Calculated properties

With PBE0-D3(BJ)/SMD//B3LYP-D4, we obtain for the aqueous cleavage of the Si-O bond of SiF-O at a bridgehead of the cage Si(OSiH2O)3SiH (a cluster model of SiO2) by F⁻ (3 further explicit waters, etchant at 1 mol/L, associative path) (remark: this method missed its lab check; the change with temperature is unreliable) a log10 of the Eyring rate per bond in s⁻¹ (80 °C, 1 mol/L of etchant) of 2.5.